Simulation summary

According to rev-vdW-DF2, Cu(CF2C(O)CHC(CF3)O)(hfac) adsorbed on Al/Cu-terminated η2-CuAl(001) (axes b < c < a) (hfac: hexafluoroacetylacetonate) (remark: some starts fell apart, so it may be short-lived) has a shortest bond from adsorbate Cu to surface Cu of 2.40 Å, a minimum adsorbate–surface Cu–Al distance of 2.45 Å, a minimum adsorbate–surface O–Al distance of 1.80 Å, a length of the longest O-C bond within the adsorbed species of 1.35 Å, a longest C–C bond in the adsorbed species of 1.54 Å and a r(Cu–O) within the adsorbate of 2.16 Å.